Calculated properties

According to RPBE on r2SCAN geometries, interstitial Cr (Cr_i) diffusion in hafnium metal (Hf) in P63/mmc (remark: the same calculation in r2SCAN missed its lab check) has a highest saddle-point energy relative to the substitutional solute of 1.80 eV.
According to DFT-r2SCAN, interstitial Ag (Ag_i) diffusion in elemental tantalum (Ta) in P42/mnm (remark: this method missed its lab check; a lower path may be missing) has a highest saddle-point energy relative to the substitutional solute of 4.74 eV.
At the RPBE on r2SCAN geometries level, interstitial Mn (Mn_i) diffusion in zirconium (Zr) in P63/mmc (remark: the same calculation in r2SCAN missed its lab check) shows a highest saddle-point energy relative to the substitutional solute of 1.11 eV.